Simulation summary

| Crystal | Space group | System | Method | Remark | Result |
|---|---|---|---|---|---|
| calcium ferrite-type strontium indate | - | vacancy on the In sublattice, site 4c at 0.07 0.25 0.39 | r2SCAN with HSE06 band edges | further charges may be stable | transition level above valence band (-2/-3) 2.16 eV; transition level below conduction band (-2/-3) 1.31 eV |
| ZnTi(BO3)2 | P21/c, no. 14 | substitutional Si impurity at the B site | DD-RSH-CAM | further charges may be stable | transition level above valence band (+1/0) 3.91 eV; transition level below conduction band (+1/0) 2.05 eV |